1. L11 PtCu, at 12 GPa: r2SCAN mean density of states in a window of roughly ±0.2 eV centred on EF 0.368 states/eV per atom, Fermi velocity averaged over the Fermi surface 8.331 10⁵ m/s
2. Ba1 Zn1 (space group Pm-3m): PBEsol mean density of states in a window of roughly ±0.2 eV centred on EF 0.732 states/eV per atom, Fermi velocity averaged over the Fermi surface 6.352 10⁵ m/s, unscreened plasma energy averaged over polarisation directions 5.079 eV, ρ0λ averaged over transport directions 12.94 10⁻¹⁶ Ω m²
3. Co1 Cu1 (space group P3m1), -1% biaxial strain parallel to (0001): PBE mean density of states in a window of roughly ±0.2 eV centred on EF 0.708 states/eV per atom, spin polarisation of the electronic states near the Fermi level -51.77 %, highest spin magnetic moment among all atomic sites 1.678 Bohr magnetons, strain energy Es 3.397 meV per atom, average in-plane normal stress (+ tensile, − compressive) -4.135 GPa
4. Mo1 S2 Se2 Ta1 (space group P3m1), at 3 GPa: PBE+D3(BJ) mean density of states in a window of roughly ±0.2 eV centred on EF 0.444 states/eV per atom
5. platinum monobismuthide (PtBi) (space group P63/mmc), with the lattice vectors of PtSn: PBEsol mean density of states in a window of roughly ±0.2 eV centred on EF 0.414 states/eV per atom, Fermi velocity averaged over the Fermi surface 9.417 10⁵ m/s
6. H6 In1 Nb1 Zr2 (space group Amm2), at 1.5 GPa: PBE mean density of states in a window of roughly ±0.2 eV centred on EF 0.425 states/eV per atom
7. C1 Hf1 N1 V1 (space group R3m), with the lattice vectors of TiHfCN: WC mean density of states in a window of roughly ±0.2 eV centred on EF 0.502 states/eV per atom, Fermi velocity averaged over the Fermi surface 3.668 10⁵ m/s
8. As2 P1 Tl1 Zn3 (space group P-6m2), -1% biaxial strain parallel to (0001): PBEsol mean density of states in a window of roughly ±0.2 eV centred on EF 0.373 states/eV per atom, strain energy Es 2.063 meV per atom